Computed values

formula	space group	theory	result
Sr$_{15}$Cu$_{8}$SnO$_{24}$	P1, triclinic	r2SCAN+U	largest atomic moment 0.54 μB; magnetisation 0.00 T
Bi$_{7}$Cd$_{16}$AlSb$_{8}$O$_{48}$	R3, rhombohedral	r2SCANh	theoretical band gap with spin-orbit coupling 3.06 eV; density 7.80 g/cm³; energy above competing phases 55 meV/atom